Computed values

| compound | system | method | Si-N distance at the transition state (a bond that the reaction forms) [Å] | N-H distance at the transition state (a bond that the reaction breaks) [Å] | Si-Cl distance at the transition state (a bond that the reaction breaks) [Å] |
|---|---|---|---|---|---|
| β-Si3N4(0001) with 6.0 NH2 and 6.0 NH per nm² | reaction Al-N-H* + SiH2Cl2 → Al-N-SiH2Cl* + HCl (next cycle's ligand exchange; following N-H* + AlMe3 → N-AlMe2* + CH4 and then N-AlMe2* + NH3 → N-AlMe(NH2)* + CH4 and then N-AlMe(NH2)* + NH3 → N-Al(NH2)2* + CH4; the grafted Al is bonded to one N and two NH2 of the surface), 1.50 nm² cell | r²SCAN+rVV10 | 1.73 | 1.61 | 2.99 |